| Crystal | Case | Functional | Remark | Quadrupole coupling C_Q of ¹¹⁵In [MHz] |
|---|---|---|---|---|
| amorphous mixed oxide of indium, gallium and zinc in the atomic proportions 1:4:1 | In atom (bonded to 6 O; 3.69 Å from the defect) at an O vacancy holding one H (charge +1; as H on metal; the missing O was bonded to 1 In, 2 Ga and 1 Zn; nearest metals Ga at 1.8 Å, Zn at 2.1 Å, Ga at 2.3 Å, In at 2.4 Å and Ga at 3.5 Å) | LAK on r2SCAN geometries | such values missed their lab check, which had only other elements; a learned potential made the glass | -296 |